Within DFT (r2SCAN), Sc diffusion along the (10-12)[1-210] symmetric tilt grain boundary in hcp Ru (remark: this method missed its lab check) is found to have a segregation energy relative to the most stable site in bulk Ru (negative = favourable) of -0.85 eV.